gaseous MgCpH, name: (cyclopentadienyl)hydridomagnesium | binary-encounter-Bethe (BEB) theory on G0W0 levels//ωB97X-D3(BJ) (remark: not checked against measurements) | total electron-impact ionization cross section at 10 eV: 0.329 Å² | total electron-impact ionization cross section at 12 eV: 1.48 Å² | total electron-impact ionization cross section at 15 eV: 3.39 Å² | total electron-impact ionization cross section at 20 eV: 6.76 Å² | total electron-impact ionization cross section at 30 eV: 11.3 Å² | total electron-impact ionization cross section at 50 eV: 14.6 Å²
rutile GeO2 (space group P42/mnm), Y substitutional on Ge (Y_Ge), spin state with total moment 2 μB for defect charge +1 and 1 μB for defect charge 0 | HSE06 | transition level above valence band (+1/0): 0.12 eV | transition level below conduction band (+1/0): 3.65 eV
hydroxyl-terminated monoclinic ZrO2 (-111) (terminal OH: 2.3 nm⁻², bridging OH: 2.3 nm⁻², H2O: 2.3 nm⁻²), C atom (in C9H24HfN3; bonded to 3 H and N; one of 3 alike) of the adsorbed product of the step O-H* + Hf(NEtMe)4 → O-Hf(NEtMe)3* + HNEtMe, surface concentration Γ = 0.75 nm⁻² | PBEsol ΔSCF on r²SCAN+rVV10 geometries (remark: its lab check passed, but had no case like this; the product may have lower forms) | core-level C 1s binding energy (from the vacuum level of the adsorbate-free surface, calibrated to one measured line): 290.06 eV
extra O atom at an interstitial site near the amorphous HfO2/amorphous In2O3 interface, at a depth of 6.8 Å in amorphous In2O3 from interface 1, bonded to 1 In + 2 O for q = +2 and to 4 In for q = -2 | r²SCAN (remark: one site in one model; one charge is only metastable; the glass itself may hold the carrier; includes a wider rearrangement of the stack; the defect moves or rebonds away from this site; not converged with the cell's size; its depth differs with its charge; the same calculation in HSE06 missed its lab check) | transition level above valence band of amorphous In2O3 (0/-1): 1.85 eV
amorphous In-Ga oxide (In:Ga = 1:2), Ga atom (bonded to 4 O at 1.82 to 1.92 Å) (the lower in coupling of 2 such), defect-free, quenched sample 6 | r²SCAN (remark: such values missed their lab check; a learned potential made the glass) | quadrupole coupling C_Q of ⁷¹Ga: 10.1 MHz | field-gradient asymmetry η: 0.52
a single In adatom at a close-packed step of Ta(110) | PBEsol (remark: the same calculation in r2SCAN+rVV10 missed its lab check on barriers) | hopping barrier on the upper terrace: 0.127 eV | hopping barrier along the step's foot: 0.244 eV | barrier for descending the step by a hop, from its upper edge: 0.562 eV | Ehrlich-Schwoebel barrier by a hop (descent saddle less terrace saddle): 0.394 eV | barrier for descending the step by exchange, from its upper edge: 0.771 eV | Ehrlich-Schwoebel barrier by exchange (descent saddle less terrace saddle): 0.603 eV
MFM capacitor at V = 0 (film: Pca21 HfO2 (111), both electrodes: Ru (0001)), 6 cation planes thick, hcp Ru strained to fit the film, abrupt single-domain model, polarization counted from cubic fluorite, with 1/2 F added for each outermost cation at its top interface, polarized toward the top interface, at the interface that the polarization points toward | r²SCAN+rVV10 (remark: not checked against measurements) | areal density of contacts from the film's Hf to the electrode's Ru: 24.5 per nm² | shortest length of contacts from the film's Hf to the electrode's Ru: 3.21 Å | mean length of contacts from the film's Hf to the electrode's Ru: 3.58 Å
hydroxylated α-Al2O3(1-102) slab with a terminal OH density of 4.1 nm⁻² and a bridging OH density of 4.1 nm⁻², etch step *Al + *OH + HF(g) → *Al-F + H2O(g) (HF turning OH into H2O), computational cell spanning 1.22 nm² in the surface plane | HSE06-D3(BJ)//r²SCAN+rVV10 (remark: not checked against measurements) | reaction energy (from the separated reactants to the separated products): -0.22 eV | reaction energy (from the separated reactants to the separated products, at the best site found): -0.52 eV | reaction energy (from the separated reactants to the adsorbed products, before desorption): -1.96 eV
Cd adatom on a free-standing 1H-WS2 monolayer with a nearest-neighbour S divacancy in the top layer | r²SCAN+rVV10 (remark: this method missed its lab check) | binding energy (at its deepest site, against the free atom, positive if bound): 0.37 eV | energy relative to the free atom (at the transition state for passing through): 5.23 eV | energy relative to bulk Cd (at its deepest site): 0.96 eV | energy relative to bulk Cd (at the transition state for passing through): 6.56 eV | energy relative to an adatom on the pristine sheet (at its deepest site): -0.15 eV | energy relative to an adatom on the pristine sheet (at the transition state for passing through): 5.44 eV
one Sr atom on free-standing monolayer 1H-MoSe2 with a vacancy of one Mo and three of its Se neighbours (cut from the upper face), where it lands from above | r²SCAN+rVV10 | Bader charge of Sr: 1.52 e | Hirshfeld moment of Sr: 0.00 μB | net spin moment: 0.0 μB | shortest Sr-Se distance: 3.13 Å | shortest Sr-Mo distance: 3.28 Å
RhSi (space group Pnma), free-standing 0.79 nm diameter [100] nanowire, 20 atoms per repeat, as Rh10Si10, 300 K, current along the wire | PBEsol + non-self-consistent spin-orbit coupling on rescaled r²SCAN geometries (remark: not checked against measurements; partly reconstructed from the ideal cut; gapped, so only thermal carriers conduct and the value is very unsure) | ballistic conductance: 0.225 G₀ | ballistic conductance per cross-sectional area: 0.0356 ×10¹⁵ S/m² | ratio to the bulk's ballistic conductance per area: 0.302 | ratio to the bulk's conductivity (at the same constant relaxation time): 0.179
amorphous Ga2O3 (a-Ga2O3), Ga atom (neighbours O at 1.83, 1.84, 1.85 and 1.92 Å; nearest metal Ga at 2.82 Å; 7.32 Å from the defect) at an O vacancy holding one H (charge 0; as H on metal; the missing O was bonded to 3 Ga; nearest metals Ga at 1.8 Å, Ga at 2.3 Å, Ga at 2.8 Å, Ga at 3.1 Å and Ga at 3.6 Å) | LAK on r²SCAN geometries (remark: a learned potential made the glass; this form is never the stable one in HSE06) | net s spin on the atom (in its PAW sphere): 0.003 electrons | net p spin on the atom (in its PAW sphere): 0.002 electrons | net d spin on the atom (in its PAW sphere): 0.000 electrons
alpha-quartz SiO2 (space group P3221), Al on Si's site next to Sn on Si's site, net spin 0 μB at charge -1 and 1 μB at charge -2 | r²SCAN (remark: the same atoms are lower as another defect; the pair isn't bound at some charges; such values missed their lab check) | relaxation energy (charge -1, from the geometry of charge -2): 1.92 eV | Huang Rhys factor (charge -1, from the geometry of charge -2): 82 | effective phonon energy (charge -1, along the -1/-2 configuration coordinate): 20 meV | effective phonon energy (charge -2, along the -1/-2 configuration coordinate): 25 meV | emission width at 0 K (hole capture at charge -2): 0.63 eV
reaction Ru(cymene)(tmm)* → Ru(CH2C(CH)CH2)(cymene)* + H* on Ru(0001) precovered with 7.5 O per nm², 1.59 nm² cell, cymene: p-cymene, tmm: trimethylenemethane | optB88-vdW//rev-vdW-DF2 (remark: the same calculation in rev-vdW-DF2 missed its lab check on clean surfaces' barriers; any barrier to entering the layer is left out) | energy of the transition state relative to the gas-phase reactant: -1.14 eV
H:Si0.5Ge0.5(100)-2×1 with both atoms of every dimer singly H-terminated, band of the bend of SiH bonded to two Ge and Si (2 modes per cell) at the reacting site after the step Si-H* + Hf(NMe2)4 → Si-Hf(NMe2)3* + HNMe2, cell covering 1.2 square nanometres | r²SCAN+rVV10 (remark: not checked against measurements; one random arrangement of the alloy; the product may have lower forms) | infrared intensity (per cell, field normal to the surface): 0.0 km/mol
Au(111) (clean surface), ordered monolayer of the thiol C11H22S (R-SH → RS* + ½ H2, R = undec-10-enyl), packing density 5.49 molecules/nm², 2 per supercell | r²SCAN+rVV10 on rev-vdW-DF2 geometries (remark: not checked against measurements; without the metal adatoms that real thiolates bind; without the herringbone reconstruction) | reaction energy per molecule (from the uncoated surface and the gas, negative if favourable): -1.34 eV
interstitial Ga near the a-SiO2/a-InGaZnO4 interface in structure model 2, 2.3 Å into the amorphous SiO2 from interface 2, bonded to 5 O at charge +3, bonded to 1 O at charge +1, Fermi level at the VBM of amorphous InGaZnO4, against α-Ga | r²SCAN (remark: one site in one model; its depth differs with its charge; not checked against measurements) | formation energy (charge +2): -2.51 eV
clean monoclinic HfO2(-111) slab, O atom (in C4H9O; bonded to C, and to Hf of the surface) of reacted tBuOH (split into C4H9O (on Hf) and H (on O)), surface concentration Γ = 0.76 nm⁻² | PBEsol ΔSCF on r²SCAN+rVV10 geometries (remark: its lab check passed, but had no case like this; other products may be lower) | core-level O 1s binding energy (from the vacuum level of the adsorbate-free surface, calibrated to one measured line): 535.75 eV | core-level O 1s binding-energy shift (relative to the substrate's own line): 0.10 eV
amorphous Si3N4 with NH2 and NH surface densities of 4.3 and 4.3 nm⁻², etch step (*N)3SiF + HCl(g) → (*N)2SiClF + *NH (HCl breaking the Si-N back bond), at the Si atom initially bonded to one F (1.61 Å) and three N (1.74, 1.74, 1.75 Å), 1.74 Å bond cleaved, 1.16 nm² surface cell | HSE06-D3(BJ)//r²SCAN+rVV10 (remark: r2SCAN+rVV10 missed its lab check on barriers; a higher saddle may lie on the way; its edge-sharing tetrahedra may be unusually reactive; one patch of a glass that a learned potential made; one site of one small amorphous model; the saddle covers only a later part of the step; the saddle covers only part of the step; the surface is metastable, as it has a lower form) | reverse barrier: 1.75 eV
outdiffusion of fluorine at the IrSi(011) surface with Si termination, with b < a < c, the weakest-bound member of an adsorbed layer of F at 5.1 atoms/nm² (4 per cell), the others staying on the surface, from the most stable site 2.15–4.3 Å beneath the surface to the most stable site in the first 2.15 Å beneath it | rev-vdW-DF2 (remark: not checked against measurements; a whole plane shifted sideways, so it may depend on the slab's size) | overall barrier (without zero-point energy): 0.64 eV | zero-point correction to the barrier: -0.02 eV | rate prefactor (300 °C): 6e+12 s⁻¹
the aqueous equilibrium [Mn(C4H5O6)(H2O)4]⁺ ⇌ [Mn(C4H4O6)(H2O)3] + H2O + H⁺, ligand, in any protonation state: L-tartrate | ωB97M-V/C-PCM//B3LYP-D4 with no outer waters and a literature proton hydration energy (remark: the same calculation in ωB97M-V/SMD missed its lab check) | pKa at 25 °C: -1.5
elementary step HBr* → Br* + H* on the Al-terminated Al3Ta(110) surface bearing 7.2 pre-adsorbed Br per nm², 1.4 nm² of surface per periodic cell | harmonic transition-state theory on rev-vdW-DF2 (remark: this method missed its lab check on clean surfaces' barriers; the surface itself rearranges; the layer has a lower arrangement that the search missed; may include a further rebuilding of the surface; the saddle is mainly another motion than the bond's breaking) | log10 of the forward rate constant in s⁻¹ (200 °C): 8.8 | log10 of the forward rate constant in s⁻¹ (300 °C): 9.3 | log10 of the forward rate constant in s⁻¹ (400 °C): 9.7
formation of 2 O* from O2* on Ir(211) carrying 1.6 EtCp groups/nm², 1.82 nm² of surface per periodic cell | r²SCAN+rVV10//rev-vdW-DF2 (remark: the same calculation in rev-vdW-DF2 missed its lab check on clean surfaces' barriers; no saddle was found on the path) | energy of the proposed path's top above the separately adsorbed products: 2.87 eV | energy of the proposed path's top relative to the gas-phase reactant: -2.63 eV
amorphous InGaZnO4 (a-InGaZnO4), O atom (of a hydroxyl; neighbours Ga at 1.88 Å (which has 4 O), In at 2.23 Å (6 O); H at 0.992 Å; 0.99 Å from the defect) at interstitial H (charge +1; as a hydroxyl; nearest metals Ga at 2.5 Å, Ga at 2.5 Å, In at 2.8 Å, In at 2.8 Å and Ga at 3.2 Å), spectral broadening 1 eV, measured ZnO peak used as the energy calibration standard | r²SCAN with a full core hole (remark: not checked against measurements; a learned potential made the glass; includes a lasting rearrangement of the glass) | peak cross-section of the O K-edge absorption (1st of 3 peaks): 0.75 Mb | peak cross-section of the O K-edge absorption (2nd of 3 peaks): 1.53 Mb | peak cross-section of the O K-edge absorption (3rd of 3 peaks): 0.45 Mb
amorphous Ga-Zn oxide (Ga:Zn = 2:1), Ga atom (bonded to 4 O; 3.17 Å from the defect) at an O vacancy holding one H (charge -1; as H on metal; the missing O was bonded to 2 Ga and 1 Zn; nearest metals Zn at 1.8 Å, Ga at 1.8 Å, Ga at 2.4 Å, Ga at 3.0 Å and Ga at 3.2 Å) | LAK on r²SCAN geometries (remark: such values missed their lab check; a learned potential made the glass; it may ionize in a larger cell; metals trap two of the electrons) | quadrupole coupling C_Q of ⁷¹Ga: 15.3 MHz
initially bare Si(111), with adatoms and rest atoms (2×2), after adsorbing 11.7 F per nm², 1.53 nm² cell | r²SCAN+rVV10 (remark: a rebuilt layer, which a real surface needn't reach; from a provisional projection) | mean ICOHP of the intact back bonds to Si before the modification (surface Si bonded to 1 F of the added atoms): -5.18 eV | mean ICOHP of the intact back bonds to Si after the modification (surface Si bonded to 1 F of the added atoms): -5.69 eV
Ge(100)-2×1 with the dangling bond of every dimer atom saturated by one F, etch step Br2(g) → Br (on a further Ge and a further Ge) + Br (on the site's own Ge), with the surface's Ge-Ge parted, and Ge-F formed (the first reaction of Br2 near the Ge-Ge back bond of (*Ge)2GeF2; once the site has reacted with 1 F2), computational cell spanning 1.28 nm² in the surface plane | r²SCAN+rVV10 | Br-Br distance at the transition state (a bond that the reaction breaks): 2.59 Å
zinc-blende ZnS (space group F-43m), Al on Zn's site next to interstitial H, charge 0, C3v symmetry | r²SCAN | bond length Al-H (at the defect, 64-site cell, one k-point): 1.637 Å | net spin moment: 0 μB
gaseous MoCpCl3 | ωB97X-D3(BJ) | dipole moment: 6.43 D
aqueous cleavage of the Si-O bond of Si(OSiH3)2(O⁻)-OSiH3 (a cluster model of SiO2 in an alkali) by H3PO4, 3 added explicit waters, c(etchant) = 1 mol/L, along the associative path | ωB97M-V/SMD//B3LYP-D4 (remark: this method missed its lab check) | Gibbs energy of the reactant complex relative to the separated reactants (25 °C): -45.4 kJ/mol | Gibbs energy of the first transition state relative to the separated reactants (Si-O forms, 25 °C): -10.3 kJ/mol | Gibbs energy of the intermediate relative to the separated reactants (adduct, 25 °C): -23.9 kJ/mol | Gibbs energy of the second transition state relative to the separated reactants (Si-O breaks and H transfer, 25 °C): 8.1 kJ/mol | Gibbs energy of the product complex relative to the separated reactants (25 °C): -41.9 kJ/mol
Y3Al5O12 garnet, Ir substitutional on Y (Ir_Y) | r²SCAN with HSE06 band edges | zero phonon line (electron capture at charge +1): 3.41 eV | relaxation energy (electron capture at charge +1): 1.43 eV | mean phonon energy (electron capture at charge +1): 68 meV | classical barrier to nonradiative capture (electron capture at charge +1): 0.68 eV | emission width at 300 K (electron capture at charge +1): 0.79 eV
amorphous In-Ga-Zn-O (In:Ga:Zn = 1:4:1), O atom (bonded to 2 Ga and 1 Zn; 3.96 Å from the defect) at an O vacancy with one H 2.5 Å away (charge +1; as H on metal; the missing O was bonded to 3 Ga; the metals nearest to the vacant site are Ga at 1.8 Å, Ga at 2.2 Å, Ga at 2.3 Å, Zn at 2.8 Å and Ga at 3.1 Å) | r²SCAN (remark: not checked against measurements; a learned potential made the glass; without the cell's charged background, about 0.2 eV higher per unit of positive charge; with the core hole its sign may differ) | initial-state O 1s binding-energy shift (relative to its element's mean in the defect-free film): -0.26 eV | initial-state O 1s binding-energy shift (relative to the same atom without the defect): -0.45 eV